Computed values

Al4Ir3Mn4(112) surface in P4/mmm, no. 123
functional: r2SCAN meta-GGA
specific surface energy: 1.97 J/m²

ordered CrTe0.5Se0.5(11-24) surface in P-6m2, no. 187
functional: r2SCAN meta-GGA
specific surface energy: 0.49 J/m²

RuCo5Y4(010) surface in C2, no. 5
functional: r2SCAN meta-GGA
specific surface energy: 1.19 J/m²

Ni4Co3LiH2(0001) surface in P-3m1, no. 164
functional: r2SCAN meta-GGA
specific surface energy: 1.08 J/m²

Ni2TcB2(001) surface in Pmmm, no. 47, without spin polarization
functional: r2SCAN meta-GGA
specific surface energy: 2.24 J/m²

Cs2NiAs2 in Cmcm, (350) surface, no spin
functional: r2SCAN meta-GGA
remark: perhaps lowered by a distortion
specific surface energy: 0.34 J/m²

Cs4PH2I3(110) surface in Fmm2, no. 42
functional: r2SCAN meta-GGA
specific surface energy: 0.14 J/m²

CuK2CsGe4(100) surface in Pnma, no. 62
functional: r2SCAN meta-GGA
remark: perhaps lowered by a distortion
specific surface energy: 0.41 J/m²

VAlO4(110) surface in P2/c, no. 13
functional: r2SCAN meta-GGA
specific surface energy: 1.02 J/m²

TlPm3Ca3CSbN(001) surface in P4mm, no. 99
functional: r2SCAN meta-GGA
specific surface energy: 0.77 J/m²

MnZnO2(11-20) surface in P3m1, no. 156
functional: r2SCAN meta-GGA
specific surface energy: 1.08 J/m²

Cr2Mn in P-3m1, (21-30) surface
functional: r2SCAN+rVV10
specific surface energy: 2.17 J/m²

Ni2Fe(101) surface in Immm, no. 71
functional: r2SCAN meta-GGA
specific surface energy: 2.19 J/m²

Al2GeO5(001) surface in C2/c, no. 15
functional: r2SCAN meta-GGA
specific surface energy: 1.68 J/m²

Cd2Hg(100) surface in I4/mmm, no. 139
functional: r2SCAN meta-GGA
specific surface energy: 0.48 J/m²

MgBa2C6O6N6(01-15) surface in R-3, no. 148
functional: r2SCAN meta-GGA
specific surface energy: 0.45 J/m²